Q: What does BEEF-vdW on rev-vdW-DF2 geometries give for an ordered monolayer of the thiol C6H5F9S (R-SH → RS* + ½ H2, R = 1H,1H,2H,2H-perfluorohexyl) on clean Cu(111) single-crystal surface (3.04 × 10¹⁴ molecules/cm², 1 per cell) (remark: this kind of calculation missed its lab check; without the metal adatoms that real thiolates bind; such changes were mostly too negative)?
A: The ΔWF upon coating is 0.14 eV.

Task: estimate the optB88-vdW on rev-vdW-DF2 geometries result for an ordered monolayer of C6H6O (R-OH → RO* + H*, R = phenyl, H* on a surface anion) on clean alpha-Al2O3 (0001) (3.41 × 10¹⁴ molecules/cm², 2 per cell) (remark: this kind of calculation missed its lab check; such changes were mostly too negative).
Answer: ΔWF upon coating (vacuum-level offset, band bending not included) 0.10 eV

Task: estimate the r2SCAN+rVV10 on rev-vdW-DF2 geometries result for an ordered monolayer of the amine C8H19N (R-NH2 → RNH2*, R = octyl) on bare (001) surface of the monoclinic polymorph of HfO2 (2.53 × 10¹⁴ molecules/cm², 2 per cell) (remark: this kind of calculation missed its lab check; such changes were mostly too negative; includes a rearrangement of the surface).
Answer: ΔWF upon coating (vacuum-level offset, band bending not included) -1.82 eV

Task: estimate the optB88-vdW on rev-vdW-DF2 geometries result for an ordered monolayer of the thiol C2H6S (R-SH → RS* + ½ H2, R = ethyl) on clean W(110) single-crystal surface (4.04 × 10¹⁴ molecules/cm², 2 per cell) (remark: this kind of calculation missed its lab check; such changes were mostly too negative; noisy by about 0.05 eV).
Answer: ΔWF upon coating -2.04 eV